Simulation summary

Task: estimate the transition-state theory on RPBE//r2SCAN+rVV10 result for the reaction (O)2Zr(NMe2)2* + H2O → (O)2Zr(NMe2)(OH)* + HNMe2 (co-reactant's ligand exchange; following O-H* + Zr(NMe2)4 → O-Zr(NMe2)3* + HNMe2 and then O-H* + O-Zr(NMe2)3* → (O)2Zr(NMe2)2* + HNMe2; the grafted Zr is bonded to two O and one OH of the surface) on amorphous SiO2 surface with 4.1 OH groups per square nanometer (periodic cell with a 1.45 nm² cross section) (remark: r2SCAN+rVV10 missed its lab check on barriers; a barrierless path may exist; one patch of a glass that a learned potential made).
Answer: log10 of the rate of crossing the barrier in s⁻¹ (from the gas at 1 Torr, per free site, 300 °C) -1.4, log10 of the rate of crossing the barrier in s⁻¹ (from the gas at 1 Torr, per free site, 400 °C) -0.8, log10 of the rate constant of crossing the barrier in s⁻¹ (from the adsorbed state, 100 °C) 2.7, log10 of the rate constant of crossing the barrier in s⁻¹ (from the adsorbed state, 200 °C) 4.8, log10 of the rate constant of crossing the barrier in s⁻¹ (from the adsorbed state, 300 °C) 6.2 and log10 of the rate constant of crossing the barrier in s⁻¹ (from the adsorbed state, 400 °C) 7.2